## NaFeAs<sub>2</sub>O<sub>7</sub> in C2, #5
PBE+U results
lattice constant a: 6.951 Å
lattice constant b: 8.660 Å
lattice constant c: 4.793 Å
β of the conventional cell: 101.6 °